[r2SCAN meta-GGA] Y/W co-doped tetragonal ZrO2 (P42/nmc) with 6.25% Y and 3.12% W on the cation sites, fully relaxed Zr29Y2WO64 supercell, one special quasi-random structure (remark: the same calculation in r2SCAN+rVV10 missed its lab check): average clamped static dielectric constant = 45.4, lowest eigenvalue of the clamped static dielectric tensor = 22.1, intermediate principal static dielectric constant at constant strain = 49.9, maximum principal value of the clamped static dielectric tensor (constant strain) = 64.2
[DFT-LDA] vacancy-compensated HfO2:Y (space group P42/nmc, 12.5 at.% Y on a cation basis, 3.12% of O sites empty, dopants successively filling neighboring cation planes ⊥ b of the polar phase), relaxed lattice, Hf28Y4O62 simulation cell (remark: the same calculation in r2SCAN+rVV10 missed its lab check; the tetragonal cell is distorted, and is tetragonal only on average): average clamped static dielectric constant = 25.6, lowest eigenvalue of the clamped static dielectric tensor = 22.6, intermediate principal static dielectric constant at constant strain = 25.4, maximum principal value of the clamped static dielectric tensor (constant strain) = 28.6
[DFT-LDA] polar Pca2₁ HfO2 with cation-site fractions of 6.25% Mg and 6.25% Mo, fully relaxed Hf28Mg2Mo2O64 supercell, one special quasi-random structure: average clamped static dielectric constant = 22.7, ε_aa(0) at fixed strain, a being the long axis = 20.3, ε_22^S (static) = 24.8, ε_c at fixed strain (static, polar axis) = 23.0
[DFT (PBEsol)] polar orthorhombic (Pca21) Hf0.5Zr0.5O2 with Se on 6.25% of the anion sites, fully relaxed Hf16Zr16O60Se4 supercell, one special quasi-random structure: average clamped static dielectric constant = 28.7, ε_aa(0) at fixed strain, a being the long axis = 24.8, ε_22^S (static) = 28.1, ε_c at fixed strain (static, polar axis) = 33.2
[DFT (PBEsol)] Y/Sb co-substituted rutile TiO2 (1 Y and 1 Sb per 16 f.u., each replacing one Ti), minimum-energy arrangement among those tried, cell and ions relaxed to zero stress, Cm, a ≤ b along the undistorted rutile axes, single-domain state, fixed cell, 0 K (remark: the same calculation in r2SCAN+rVV10 missed its lab check; the rutile cell can't hold a distortion that may lower it; a very soft mode makes the permittivity uncertain along one axis; functionals disagree on how polar it is; the cell is polar, so this may be a frozen ferroelectric's response; undoped rutile TiO2 comes out much too soft): mean static dielectric constant ε_0 = 222, static ε_r (E ∥ a) = 268, static dielectric constant along b = 268, static permittivity parallel to the c axis = 128
[r2SCAN meta-GGA] polar Pca2₁ HfO2 with cation-site fractions of 9.38% Y and 9.38% V, fully relaxed Hf26Y3V3O64 supercell, one special quasi-random structure (remark: the polar phase is strongly distorted; the cell is held, and may deform if free; linear only in small fields; functionals disagree widely): average clamped static dielectric constant = 31.7, ε_aa(0) at fixed strain, a being the long axis = 24.7, ε_22^S (static) = 32.7, ε_c at fixed strain (static, polar axis) = 37.6
[r2SCAN+rVV10] P21/c ZrO2 with Se substituting for 3.12% of the anions, relaxed lattice, Zr32O62Se2 simulation cell: average clamped static dielectric constant = 21.7, lowest eigenvalue of the clamped static dielectric tensor = 17.7, intermediate principal static dielectric constant at constant strain = 22.3, maximum principal value of the clamped static dielectric tensor (constant strain) = 25.2
[DFT (PBEsol)] C-doped anatase TiO2 (1 C replacing Ti per 16 f.u.), stress-free, space group P1, the ideal anatase cell's axes a ≤ b, single domain at 0 K and fixed strain (remark: the same calculation in r2SCAN+rVV10 missed its lab check; the cell is polar, so this may be a frozen ferroelectric's response): mean static dielectric constant ε_0 = 44.1, static ε_r (E ∥ a) = 49.7, static dielectric constant along b = 56.7, static permittivity parallel to the c axis = 25.9
[r2SCAN+rVV10] monoclinic P21/c ZrO2 co-doped with Ga (9.38%) and V (9.38%) on the cation sublattice, fully relaxed Zr26Ga3V3O64 supercell, one special quasi-random structure: average clamped static dielectric constant = 22.2, lowest eigenvalue of the clamped static dielectric tensor = 17.1, intermediate principal static dielectric constant at constant strain = 23.4, maximum principal value of the clamped static dielectric tensor (constant strain) = 26.1
[r2SCAN meta-GGA] monoclinic (P21/c) Hf0.25Zr0.75O2 with La on 12.5% of the cation sites and compensating vacancies on 3.12% of the O sites, stress-free, one quasi-random Zr21Hf7La4O62 cell: average clamped static dielectric constant = 20.8, lowest eigenvalue of the clamped static dielectric tensor = 17.9, intermediate principal static dielectric constant at constant strain = 21.4, maximum principal value of the clamped static dielectric tensor (constant strain) = 23.2
[DFT-LDA] S-doped rutile TiO2 (1 S replacing O in 16 formula units), stress-free, space group Fmm2, the ideal rutile cell's axes a ≤ b, single domain at 0 K and fixed strain (remark: the same calculation in r2SCAN+rVV10 missed its lab check; the rutile cell can't hold a distortion that may lower it; a very soft mode makes the permittivity uncertain along one axis; the cell is polar, so this may be a frozen ferroelectric's response; undoped rutile TiO2 comes out much too soft): mean static dielectric constant ε_0 = 289, static ε_r (E ∥ a) = 212, static dielectric constant along b = 212, static permittivity parallel to the c axis = 444
[r2SCAN meta-GGA] monoclinic (P21/c) HfO2 with Eu on 18.8% of the cation sites and compensating vacancies on 4.69% of the O sites, stress-free, one quasi-random Hf26Eu6O61 cell: average clamped static dielectric constant = 17.6, lowest eigenvalue of the clamped static dielectric tensor = 15.5, intermediate principal static dielectric constant at constant strain = 18.2, maximum principal value of the clamped static dielectric tensor (constant strain) = 19.1